reaction Ir(C2H4)2(Cp)* → Ir(C2H4)2* + (Cp)* on Ir(111) precovered with 1.2 (Cp) per nm², periodic surface cell of 1.61 square nanometres by rev-vdW-DF2 (remark: DFT didn't follow the whole path) => TS Ir···C distance (bond cleavage) 3.02 Å, ν_imag of the transition state (magnitude, slab frozen) 62 1/cm, q_Bader(ads) at the TS -0.07 e, zero-point energy correction to the forward activation energy -0.13 eV